Computed values

We ran rev-vdW-DF2 on the band of the rock of CH3 bonded to Al (mixed with the motion of the slab's own bonds; 2 modes per cell) at the reacting site after the step O-SiMe3* + AlMe2(OiPr) → O-AlMe(OiPr)* + SiMe4 (earlier: SiMe3(NMe2) binds at O-H and loses NMe2 as HNMe2) on hydroxylated (101) face of α-cristobalite SiO2 with 4.9 OH nm⁻² present as single silanols (1.6 nm² per periodic cell) (remark: not checked against measurements; the product may have lower forms; less sure, as it couples to atoms that were held) and found that its out-of-plane IR intensity per cell is 24 km/mol.